First-principles data

Calculations on HgBiO2 (P4mm) (at 4 GPa) with r2SCAN meta-GGA yield a density of states within about 0.2 eV of the Fermi level of 0.942 states/eV per atom and a mean Fermi velocity of 1.760 10⁵ m/s.
With WC, we obtain for TaV2NbSi4 (Pmmm) (at 12 GPa) a density of states within about 0.2 eV of the Fermi level of 0.613 states/eV per atom.
With PBE+D3(BJ), we obtain for SbVS4 (P3m1) a density of states within about 0.2 eV of the Fermi level of 0.518 states/eV per atom, a spin polarisation near the Fermi level of 44.02 % and a largest spin moment on one atom of 1.159 μB.
With WC, we obtain for Sc2V2PdCu (P4/mmm) a density of states within about 0.2 eV of the Fermi level of 0.844 states/eV per atom.
With SCAN, we obtain for Ru2Co3Ni3 (P4mm) a density of states within about 0.2 eV of the Fermi level of 0.826 states/eV per atom, a spin polarisation near the Fermi level of -32.38 % and a largest spin moment on one atom of 2.021 μB.
With DFT-LDA, we obtain for LaAgLi (P-6m2) a density of states within about 0.2 eV of the Fermi level of 0.967 states/eV per atom and a mean Fermi velocity of 3.156 10⁵ m/s.
Calculations on MoVN2 (P4/mmm) (at the lattice parameters of NbVN2) with DFT (PBEsol) yield a density of states within about 0.2 eV of the Fermi level of 0.818 states/eV per atom, a mean Fermi velocity of 3.912 10⁵ m/s, a spin polarisation near the Fermi level of 13.72 % and a largest spin moment on one atom of 0.350 μB.
With DFT (PBE), we obtain for WMoN2 (P63/mmc) (+1.6% (0001) biaxial strain) a density of states within about 0.2 eV of the Fermi level of 0.378 states/eV per atom, an energy relative to the unstrained cell of 10.47 meV/atom and a mean in-plane stress, positive in tension of 10.59 GPa.
With DFT (PBEsol), we obtain for FeMnSSe (R3m) (-1.2% (10-10) biaxial strain) a density of states within about 0.2 eV of the Fermi level of 0.505 states/eV per atom, a mean Fermi velocity of 3.074 10⁵ m/s, a spin polarisation near the Fermi level of 41.95 %, a largest spin moment on one atom of 3.296 μB, an energy relative to the unstrained cell of 2.378 meV/atom and a mean in-plane stress, positive in tension of -2.194 GPa.
With DFT (PBEsol), we obtain for B2 RuGa (at the lattice parameters of RuAl) a density of states within about 0.2 eV of the Fermi level of 0.851 states/eV per atom, a mean Fermi velocity of 5.009 10⁵ m/s, a Drude plasma energy (mean over directions) of 7.615 eV and a resistivity times mean free path, ρλ (mean over directions) of 5.660 10⁻¹⁶ Ω m².
Calculations on CoAl (Pmm2) (initial symmetry Pm) with DFT (PBE) yield a density of states within about 0.2 eV of the Fermi level of 0.741 states/eV per atom, a spin polarisation near the Fermi level of -39.17 %, a largest spin moment on one atom of 1.263 μB and an energy relative to the Pmm2 structure of 0.07 meV/atom.
Calculations on LaSbRu2O6 (R32) with DFT (PBEsol) yield a density of states within about 0.2 eV of the Fermi level of 0.572 states/eV per atom, a spin polarisation near the Fermi level of -54.88 % and a largest spin moment on one atom of 0.715 μB.
Calculations on ReCl6 (R-3) (-3% uniaxial deformation along [0001], cell otherwise fixed) with r²SCAN+rVV10 yield a density of states within about 0.2 eV of the Fermi level of 0.476 states/eV per atom, a spin polarisation near the Fermi level of 99.88 %, a largest spin moment on one atom of 0.933 μB, an energy relative to the unstrained cell of 3.803 meV/atom and a uniaxial stress, positive in tension of -1.548 GPa.
Calculations on SiC (P3m1) (at 0.5 GPa) with GFN1-xTB (tight binding) (remark: doubtful: it relaxed to a cell whose proportions differ from the given one's by over 8%) yield a density of states within about 0.2 eV of the Fermi level of 0.204 states/eV per atom.
Calculations on Zr2WTiSi4 (Pm) (ε_[100] = -2.4%, uniaxial) with vdW-DF-C09 yield a density of states within about 0.2 eV of the Fermi level of 0.565 states/eV per atom.
With RPBE, we obtain for TaNbS5 (Amm2) a density of states within about 0.2 eV of the Fermi level of 0.562 states/eV per atom.
With WC, we obtain for W2CSi (R-3m) (at 3 GPa) a density of states within about 0.2 eV of the Fermi level of 0.538 states/eV per atom and a mean Fermi velocity of 5.088 10⁵ m/s.
Calculations on TaW4Ti3 (Cmmm) with DFT (PBEsol) yield a density of states within about 0.2 eV of the Fermi level of 1.144 states/eV per atom.
With optB88-vdW, we obtain for Pt2Ni2GeSi3 (Pm) (+1.6% biaxial strain in the (001) plane) a density of states within about 0.2 eV of the Fermi level of 0.231 states/eV per atom.
Calculations on CoNiSi4 (R-3m) (under biaxial strain of +3% in the (0001) plane, other dimensions fixed) with PW91 yield a density of states within about 0.2 eV of the Fermi level of 0.216 states/eV per atom.
With revTPSS, we obtain for TaVN2 (P-6m2) (at 6 GPa) a density of states within about 0.2 eV of the Fermi level of 0.074 states/eV per atom.
Calculations on MnFeCo2Ni4 (Pmm2) (ε_[100] = +1%, uniaxial) with r2SCAN meta-GGA yield a density of states within about 0.2 eV of the Fermi level of 0.686 states/eV per atom, a spin polarisation near the Fermi level of -58.83 % and a largest spin moment on one atom of 3.487 μB.
With DFT (PBEsol), we obtain for V8CP (P4/mmm) (at 6 GPa) a density of states within about 0.2 eV of the Fermi level of 1.247 states/eV per atom.
With PBE+D3(BJ), we obtain for In2SbBi (P4mm) (+1.2% biaxial strain in the (110) plane) (remark: doubtful) a density of states within about 0.2 eV of the Fermi level of 0.319 states/eV per atom and an energy relative to the unstrained cell of 1.921 meV/atom.